First-principles data

formula	symmetry	system	theory	remark	result
HNMe2 adsorbed on Si(100)-(2×1), with one Br on each dimer atom	-	coverage 0.85 × 10¹⁴ cm⁻², molecular state	r2SCAN+rVV10	-	closest nonbonded contact between adsorbate H and surface Br 3.02 Å
zinc blende ZnO with Li on 4.17% of the cation sites and Y on 4.17% of the cation sites	-	stress-free, one quasi-random Zn44Li2Y2O48 cell	r2SCAN	not checked against measurements	a lattice parameter 4.574 Å
clean Rh(111)	-	band of the antisymmetric Rh-N stretch of N bonded to two C and two Rh (mixed with the skeletal bend at N bonded to two C and two Rh; one mode per cell) at the reacting site before the step NMe2* + H* → HNMe2 (earlier: HNMe2 dissociates at a bond to H), in-plane cell area of 1.0 nm²	r2SCAN+rVV10	not checked against measurements	out-of-plane IR intensity per cell 0.0 km/mol
titanium silicide (TiSi)	Pnma	Ga impurity, element-rich limits at μi = μi(pure element) or where a vacancy formation energy reaches zero, other compounds neglected	r2SCAN	not checked against measurements	equilibrium Ea for interstitial diffusion from the ground-state site, Ti-rich 7.23 eV; equilibrium Ea for interstitial diffusion from the ground-state site, Si-rich 5.62 eV
monoclinic HfO2(-111), initially bare, with O replaced by 2 Br at 3.1 per nm²	-	recoil ejection of HfBr from the surface, kick along the outward surface normal applied to HfBr as a unit, bridging ligands included, 4 Hf-O, 1 Hf-Br and 1 Br-Hf surface bonds, Hf 2.50 Å beneath the topmost atom, 1.31 nm² supercell, T = 0 K	r2SCAN+rVV10 on r2SCAN geometries	not checked against measurements	frozen-geometry removal energy E_rem of neutral HfBr 19.91 eV
elementary step CH3NC(CH3)(O)NCH3* → Me-amd* + O* on Co(0001) (Me-amd = N,N'-dimethylacetamidinate)	-	Me-amd: N,N'-dimethylacetamidinate	r2SCAN+rVV10//rev-vdW-DF2	not checked against measurements	reaction energy at infinite separation of the adsorbed species -1.43 eV
non-crystalline In–Ga–Zn oxide with [In]:[Ga]:[Zn] = 1:4:1	-	O atom (bonded to 1 In and 2 Ga; 1.81 Å from the defect) at an O vacancy (charge 0; the missing O was bonded to 3 Ga; nearest metals Ga at 2.2 Å, Ga at 2.3 Å, Ga at 2.3 Å, Zn at 2.8 Å and Ga at 3.1 Å)	r2SCAN	such values missed their lab check; a learned potential made the glass; includes a lasting rearrangement of the glass; the sign means little, as η is near 1	electric quadrupole coupling constant C_Q of the O-17 nucleus -4.46 MHz; ηQ 0.98
AlP (F-43m) with Cd replacing 1.56% of the Al atoms (3.8×10²⁰ cm⁻³)	-	regularly spaced neutral dopants, constrained to the pristine r2SCAN cell, no SO coupling	LAK on r2SCAN geometries	not checked against measurements; its carriers are neither clearly free nor bound	net magnetic moment per dopant 0.38 μB; Cd magnetic moment 0.02 μB; magnetic moment on the atoms neighboring Cd 0.11 μB
4H-SiC	P63mc	C on Si's site next to C on Si's site, 4H polytype, charge +1, spin 1/2, on the quasi-cubic site of Si and the quasi-cubic site of Si, about C1 symmetry, nucleus: Si with 4 C at 1.88 to 1.92 Å, 4.29 Å from the atom with the most spin	DD-PBE0 on HSE06 geometries	-	spin density integrated over the atom's Voronoi cell 0.014 electrons
polar orthorhombic ZrO2 (space group Pca2_1) with 6.25% of the cations replaced by Al and 6.25% by Ta	-	coherent with the (001) plane of the polar phase at -2% biaxial strain, in its own most stable orientation, one SQS supercell (Zr28Al2Ta2O64)	HSE06 on r2SCAN+rVV10 geometries	not checked against measurements	E_HOMO − E_HOMO(polar Pca2_1 film), anion-aligned -0.05 eV; CBM relative to the polar Pca21 film's CBM, anion-aligned -0.02 eV
the reaction SiCl4* → SiCl3* + Cl* on Si-terminated C54-TiSi2(111) precovered with 3.7 N(CH3)2 per nm²	-	1.36 nm² cell	RPBE//rev-vdW-DF2	the barrier may be too high, as the path starts above the reactants' lowest state	apparent activation energy relative to the gas-phase reactant 2.36 eV; coverage-induced shift of the transition-state energy from its clean-surface value, both relative to the gas phase 1.24 eV
self-trapped holes (a peroxide at charge +2) in amorphous Ga-Zn oxide (Ga:Zn = 1:5)	-	within a few angstroms of a valence-band-edge oxygen atom, originally with zinc neighbors at 1.90, 1.98, 1.98 and 2.01 Å	HSE06	a learned potential made the glass; not checked against measurements, and a related check on crystals missed; a single hole may be bound too weakly; one site in one model; includes a lasting rearrangement of the glass	trap depth Ec − Et (2+/+) 1.21 eV; trap depth Ec − Et (+/0) 2.23 eV; trap level Et − Ev (2+/+) 1.33 eV; trap level Et − Ev (+/0) 0.31 eV